{"formula": "Σ33 (714)[11-2] symmetric tilt grain boundary in fcc Ir", "xc": "PBEsol+SOC + Landauer transport", "remark": "the same calculation in r2SCAN missed its lab check; may not be converged", "RA product [fΩ m²]": 0.564, "mean probability of electron backscattering at the interface [%]": 52.4, "area-normalised Landauer conductance, G/A [×10¹⁵ S/m²]": 0.9284}